Formula & Functional & Remark & E_bind [meV/Å^2] & Interlayer spacing [Å] & Interface dipole (ID) [eV] \\
\hline
PtSSe on PtTe2 & r2SCAN+rVV10 & - & 14.6 & 3.59 & 0.0548 \\
monolayer PtTe2 stacked on monolayer GeSe & r2SCAN+rVV10 & - & 21.1 & 3.33 & -0.0155 \\
monolayer WTeSe stacked on monolayer MoSSe & r2SCAN+rVV10 & - & 17.6 & 3.53 & 0.0101 \\
monolayer ZnPS3 stacked on monolayer MgPSe3 & r2SCAN+rVV10 & - & 12.7 & 3.54 & -0.0163 \\
HfNBr on GaSe & r2SCAN+rVV10 & - & 13.0 & 3.58 & -0.0488 \\
monolayer Sb2Te3 stacked on monolayer In2Se3-down & r2SCAN+rVV10 & - & 13.8 & 3.52 & -0.128 \\
monolayer MoTeS stacked on monolayer ZrS2 & r2SCAN+rVV10 & - & 15.5 & 3.33 & -0.0201 \\
PtTeSe on WSi2N4 & r2SCAN+rVV10 & - & 17.1 & 3.36 & 0.218 \\
monolayer ZrNI stacked on monolayer MgAl2Se4 & r2SCAN+rVV10 & - & 13.0 & 3.68 & 0.0239 \\
monolayer SnSe2 stacked on monolayer ZrS2 & r2SCAN+rVV10 & - & 13.2 & 3.41 & -0.0802 \\
WS2 on PtSeS & r2SCAN+rVV10 & - & 16.3 & 3.33 & -0.0815 \\
SnO on antimonene & r2SCAN+rVV10 & - & 11.1 & 3.90 & -0.0854 \\
monolayer PbI2 stacked on monolayer CdI2 & r2SCAN+rVV10 & - & 8.55 & 3.83 & 0.00864 \\
monolayer WSi2N4 stacked on monolayer GaTe & r2SCAN+rVV10 & - & 15.9 & 3.64 & -0.111 \\
monolayer Ca(OH)2 stacked on monolayer GeSe & r2SCAN+rVV10 & - & 15.0 & 2.31 & -0.285 \\
monolayer CH stacked on monolayer MgAl2S4 & r2SCAN+rVV10 & - & 12.6 & 2.84 & 0.0233 \\
CaFI on HfS2 & r2SCAN+rVV10 & - & 11.3 & 3.57 & -0.0873 \\
monolayer In2Se3-oct stacked on monolayer SnSb2Te4 & r2SCAN+rVV10 & unreliable, as it has next to no gap & 14.3 & 3.52 & 0.237 \\
monolayer W0.75Mo0.25S2 stacked on monolayer HgI2 & r2SCAN+rVV10 & - & 11.5 & 3.53 & 0.00602 \\
monolayer MoSTe stacked on monolayer phosphorene & r2SCAN+rVV10 & - & 19.0 & 3.72 & -0.128 \\
monolayer AlOCl stacked on monolayer PtO2 & r2SCAN+rVV10 & - & 13.2 & 2.95 & -0.0692 \\
SnSe2 on WSeS & r2SCAN+rVV10 & - & 15.1 & 3.42 & -0.0150 \\
monolayer WSeS stacked on monolayer HfNBr & r2SCAN+rVV10 & - & 15.7 & 3.51 & 0.0764 \\
PbBi2Te4 on MoS2 & r2SCAN+rVV10 & - & 15.5 & 3.48 & -0.0981 \\